DFT results

With PBEsol ΔSCF on r2SCAN+rVV10 geometries, we obtain for a surface As atom (bonded to 2 Ga and As; 1.0 Å above the adsorbate-free surface's top heavy atom) beside reacted N2O (split into N2 (with no bond to the surface) and O (on Ga)) on clean GaAs(110) slab (coverage 0.74 per nm²) (remark: its lab check passed, but had no case like this; other products may be lower) an EB(As 3d5/2) − EB(substrate As 3d5/2) of -0.06 eV.